Simulation summary

The reaction O-[C4H12NSi]* + MoF6 → O-MoF5* + [C4H12NSi]F at a full inhibitor layer of bis(dimethylamino)dimethylsilane (bound by SiMe2(NMe2)2 + H* → SiC4H12N* + C2H7N; 1.8 per nm²) on a-Al2O3 with an OH site density of 7.2 sites/nm² (slab cell with a surface area of 1.11 nm²) was studied in r²SCAN+rVV10 (remark: an unconfirmed saddle; one patch of a glass that a learned potential made; the slab has a lower form), where its transition-state Si–F distance (reacting atoms) equals 1.64 Å, its transition-state Mo–O distance (reacting atoms) equals 1.85 Å, its transition-state Si–O distance (reacting atoms) equals 2.13 Å and its transition-state Mo–F distance (reacting atoms) equals 2.40 Å.